DFT results

We ran PET-MAD-S 1.6 (machine-learned potential) on TaPt6Pb in Amm2 (+1% biaxial strain in the (100) plane) and found that its strain energy is 2.313 meV per atom and its average in-plane stress (tensile positive) is 2.212 GPa.

When Mg2AlBiO6 in R3 is calculated with LDA, the volume is 10.6 Å^3/atom.

When Mn3Al2Si in Cmmm, no. 65 is calculated with LDA, the electronic density of states near the Fermi level (within about 0.2 eV) is 0.632 states/eV per atom, the spin polarization P close to the Fermi level is -31.05 % and the maximum local spin moment is 2.086 μB.

When VMo3 in Fm-3m (at 5 GPa) is calculated with HISS, the electronic density of states near the Fermi level (within about 0.2 eV) is 0.360 states/eV per atom and the mean Fermi velocity ⟨v_F⟩ is 8.582 10⁵ m/s.

We ran mBEEF on Y2ZrN3 in P-3m1, no. 164 and found that its formation energy is -1.92 eV/atom.

When Ge2H6O2Se in Cmcm is calculated with r2SCAN+D3(BJ), the volume is 13.7 Å^3/atom.

We ran OFR2 on ScTiFe2 in P4/mmm, no. 123 and found that its volume is 13.5 Å^3/atom.

When hexaiodobenzene (C6I6) ((001) biaxial strain, ε = -0.75%) is calculated with rVV10, the harmonic average of the effective mass of holes over crystal directions is 1.205 m_e, the strain energy is 0.329 meV per atom and the average in-plane stress (tensile positive) is -0.286 GPa.

When Ba2Ag2Pd2Sb3 in I-4m2 is calculated with OFR2, the volume is 26.5 Å^3/atom.

We ran HSE06 on Sr2HfNiO6 in P4/mmm, no. 123 (under biaxial strain of -2.25% in the (110) plane, other dimensions fixed) and found that its net magnetic moment μ is 0.00 μ_B/atom.

When Al4SnSiTe2 in I-4, no. 82 ((001) biaxial strain, ε = -1%) is calculated with rev-vdW-DF2, the computed E_g (direct) is 0.983 eV.

We ran LDA on Sr2OTe in P4/nmm, no. 129 (at a pressure of 8 GPa) and found that its harmonic average of the effective mass of holes over crystal directions is 0.545 m_e and its median optical transition energy E_med is 5.628 eV.